Simulation summary

Formula  Space group  Case  Method  Remark  Result  experiment
Cs2SiBrI5  I4mm  -  PET-OMAD-S (machine-learned potential)  -  elastic stiffness coefficient c44 7.82 GPa; VRH Poisson's ratio 0.257; longitudinal wave velocity of the polycrystalline aggregate 1.975 km s⁻¹; transverse elastic wave velocity in the polycrystal 1.129 km s⁻¹; elastic-constant Debye temperature TD 110.2 K  -
ScIn2GaO6  R3  +3% biaxial strain in the (10-10) plane, other dimensions held  RPBE  -  calculated smallest valence-to-conduction band gap at the same k-point 2.287 eV  -
Ni3AgCu2Sn2  Pmm2  +1.2% biaxial strain in the (001) plane  GGA-PBE  -  calculated VBM–CBM gap 0.0 eV  -
rock-salt HgTe  Fm-3m  -  PW91  -  DOS within ~0.2 eV of EF 0.622 states/eV per atom; average Fermi velocity 7.490 10⁵ m/s  -
ZrTa2Nb3N6  C2/m  at 8 GPa  GGA-PBE  -  maximum first-shell Ta–neighbour separation r_max 2.182 angstrom; volume strain εV -2.645 %  -
Ti2CaSrO6  I-42m  -3.6% biaxial strain in the (001) plane  r²SCAN  without LO-TO splitting  highest optical phonon frequency at Γ 874 cm-1  -
Al2GaB3N6  P3m1  +4.5% shear strain between [11-20] and [1-100]  r²SCAN  -  static dielectric constant κ 11  -
wurtzite MgTe  -  +3% uniaxial strain along [1-100], other dimensions held  LDA  -  conduction-band effective mass 0.16 mₑ  -
HfTi3S7Se  P3m1  at 4.5 GPa  PBE+D3(BJ)  -  average volume per atom 18 Å3/atom  -
Zr3TiN2  Pm  +2.4% biaxial strain in the (010) plane, other dimensions held  GGA-PBEsol  -  calculated VBM–CBM gap 0.0 eV  -
Sn2InCu3Ag2  Pm  -1% uniaxial strain along [010]  MACE-MPA-0 (machine-learned potential)  -  E(ε) − E(0) 0.248 meV/atom; uniaxial stress (+ tensile, − compressive) -0.415 GPa  -
MgFBr  P63/mmc  +2.4% uniaxial strain along [1-100]  LAK  -  average volume per atom 23 Å3/atom  -
hcp Co  P63/mmc  -  optB88-vdW  -  DOS within ~0.2 eV of EF 0.900 states/eV per atom; spin polarization around the Fermi energy -64.86 %; maximum spin magnetic moment on a single atom 1.585 μ_B  ordered moment 1.72 μB (for Co, 0 K, neutron diffraction)
GeSb2Se4  -  nanosheet  LDA  doubtful  E_vac − E_CBM 4.8 eV  -
GaCdCuO3  P3m1  -  PET-MAD-S 1.6 (machine-learned potential)  -  average volume per atom 11 Å3/atom  -
BiTaP2O10  Pm  -  MACE-MPA-0 (machine-learned potential)  -  frequency of the lowest Γ-point optical mode (negative values denote imaginary frequencies) -491.2 cm-1  -